compound  case  method  remark  result
4H-SiC  pair made of an Al substitutional on Si and the F interstitial (Al(Si)–F(i)), lowest-energy configuration for each charge state  hybrid DFT (HSE06)  the pair may not be bound; not checked against measurements  lowest eigenvalue of the elastic dipole tensor in charge state -2, with the Fermi level at the VBM (positive for lattice expansion) 14.5 eV; intermediate principal value of the elastic dipole tensor (positive = expansive) for charge state -2, Fermi level at the VBM 15.3 eV; largest principal value of the elastic dipole tensor in charge state -2 with the Fermi level at the VBM (positive for lattice expansion) 24.7 eV
m-ZrO2  pair made of an Al substitutional on Zr and a Cl substitutional on O (Al(Zr)–Cl(O)), lowest-energy configuration for each charge state  hybrid DFT (HSE06)  not checked against measurements  lowest eigenvalue of the elastic dipole tensor in charge state 0 (positive for lattice expansion) -5.1 eV; middle principal value of the elastic dipole tensor Pij at q = 0 (positive = expands the crystal) 6.5 eV; maximum eigenvalue of the elastic dipole tensor Pij for q = 0 (positive = expansive) 14.7 eV